Within r2SCAN+D3(BJ), C₂H₄O₂SSe (#7) (at a pressure of 4.5 GPa) is found to have a theoretical direct gap E_g,dir of 3.342 eV.
C₈H₂₄In₂N₂ (#14) (with the lattice vectors of C₈H₂₄Al₂N₂) was studied in r2SCAN+D4, where its theoretical direct gap E_g,dir equals 4.635 eV.
HgZn₃S₂Se₂ (#160) was studied in r2SCAN, where its theoretical direct gap E_g,dir equals 0.581 eV.
Within rVV10, C₁₈H₁₂Cl₄ (#2) (remark: doubtful: the cell isn't fully relaxed) is found to have a theoretical direct gap E_g,dir of 1.334 eV.